First-principles data

According to HSE06 (relaxed in HSE06), N on O's site in amorphous InGaZnO4 of low density (4.75 g/cm³) (at an O site originally bonded to Ga at 1.83 Å, In at 2.10 Å, In at 2.21 Å) (remark: a learned potential made the glass; not checked against measurements, and a related check on crystals missed; one site in one model) has a correlation energy U including structural relaxation of 1.13 eV.